DFT results

At the r²SCAN+U level, Cs4Na2Cu4CoAlF24 in #1 shows a mean atomic volume of 15.0 Å³ per atom.

Experimentally, MnO2 (P42/mnm) has a density of 5.026 g/cm³ (pyrolusite, specific gravity) and a cohesive energy of 4.4716 eV per atom (tetragonal, 0 K). At the r2SCAN level, β-MnO2 shows a density ρ of 5.25 g/cc, a formation energy with respect to competing phases of -98 meV per atom and a cohesive energy of 4.98 eV atom⁻¹.

According to r²SCAN+U, Li2Mg6FeGaO8(CO3)2 in #7 has a magnetic moment of 0.00 μB/atom.

According to r²SCAN+rVV10, CrHfTiO7 in #5 has a density ρ of 4.37 g/cc, a formation energy with respect to competing phases of 84 meV per atom and a cohesive energy of 6.30 eV atom⁻¹.

At the r²SCAN+rVV10 level, NiFeAl2S5 in #8 shows a magnetic moment of 0.00 μB/atom.

At the r²SCAN+rVV10 level, WSb2F in #12 shows an E_f of -0.76 eV atom⁻¹.

At the r²SCAN+U level, BeMnF6 in Cc shows a mean atomic volume of 11.1 Å³ per atom.

At the r²SCAN+rVV10 level, AuTaSe in P21/m (no spin) shows a density ρ of 12.78 g/cc, a cohesive energy of 5.42 eV atom⁻¹ and a D(EF) of 0.472 per eV per atom.

According to r²SCAN+rVV10, In2SiSe5 in #7 has a mean atomic volume of 28.1 Å³ per atom.

According to r2SCAN, LaYIrO5 in #12 has a mean atomic volume of 14.4 Å³ per atom.

At the r²SCAN+rVV10 level, InSi2Sb in #7 shows a mean atomic volume of 27.5 Å³ per atom.

According to r2SCAN, Hf3Ti4Fe16Cu in #215 has a mean atomic volume of 13.6 Å³ per atom.

At the r2SCAN level, Lu2MgTaO5N in #4 shows an ε∞ (r2SCAN) of 4.60.

At the r2SCAN level, the (010) surface of CoMn4FeN4 in Cmmm shows a surface energy σ of 1.04 J/m².

At the r²SCAN+rVV10 level, Sc2SiTe5 in #162 shows a density ρ of 5.16 g/cc, a formation energy with respect to competing phases of 61 meV per atom, a cohesive energy of 4.11 eV atom⁻¹ and a D(EF) of 0.27 per eV per atom.

According to r²SCAN+U+rVV10, LiMnSBr in #31 has a density ρ of 3.10 g/cc and a formation energy with respect to competing phases of 65 meV per atom.

According to PBEsol, FePtSi2 in #31 has an E_f of -0.60 eV atom⁻¹.

According to r2SCAN, LiV2C21S4 in #1 (remark: the magnetic order is undecided) has a magnetic moment of 0.10 μB/atom.

According to r2SCAN, Zn2MoSiN4 in #29 has a density ρ of 5.92 g/cc, a formation energy with respect to competing phases of 138 meV per atom, a cohesive energy of 4.61 eV atom⁻¹ and a D(EF) of 0.18 per eV per atom.

According to r²SCAN+rVV10, PdZrF8 in P-1 has an E_f of -2.72 eV atom⁻¹.

At the HSE06 level, InGeTe3 in #162 shows a computed smallest valence-to-conduction band separation at the same k-point of 1.30 eV and a computed band gap with SOC of 0.77 eV.

According to r2SCAN, Cr5B4 in P-4m2 (no spin) has a density ρ of 6.54 g/cc, a cohesive energy of 5.03 eV atom⁻¹ and a D(EF) of 0.506 per eV per atom.

According to r2SCAN, V5Mn2Zn3 in #51 has a magnetic moment of 0.07 μB/atom.

At the r²SCAN+U level, BaNi2HfO6 in #1 shows a density ρ of 7.20 g/cc and a formation energy with respect to competing phases of 57 meV per atom.

At the r2SCAN level, IrSiO4 in #51 (remark: the magnetic order is undecided) shows a maximum local moment m_max of 0.12 Bohr magnetons, a μ_0M_s of 0.00 T, an abs((N_↑ − N_↓)/(N_↑ + N_↓)) at EF of 0.00 % and an energy advantage of parallel spin alignment over the best alternative arrangement of -3 meV per magnetic atom.

At the r2SCAN level, Ba2Ti2Te5 in #11 shows a computed energy band gap of 0.13 eV.

At the r²SCAN+U level, Li12MnO7 in C2 shows a maximum local moment m_max of 3.97 Bohr magnetons, a μ_0M_s of 0.00 T and an energy advantage of parallel spin alignment over the best alternative arrangement of -2 meV per magnetic atom.

According to r²SCAN+U+rVV10, Bi2NiO5 in #2 (remark: the magnetic order is undecided) has a maximum local moment m_max of 1.66 Bohr magnetons and an energy advantage of parallel spin alignment over the best alternative arrangement of -49 meV per magnetic atom.

According to r²SCAN+rVV10, BaWSe4 in #62 has a density ρ of 5.66 g/cc, a formation energy with respect to competing phases of 138 meV per atom and a cohesive energy of 4.56 eV atom⁻¹.

According to r2SCAN, LaFe5P3 in Pnma has a maximum local moment m_max of 3.02 Bohr magnetons, a μ_0M_s of 0.00 T and an abs((N_↑ − N_↓)/(N_↑ + N_↓)) at EF of 0.00 %.

According to r2SCAN, Cs3Li2Al3TiF18 in #160 has a computed energy band gap of 5.40 eV.

According to r2SCAN, PtMoO5 in #14 has a mean atomic volume of 11.1 Å³ per atom.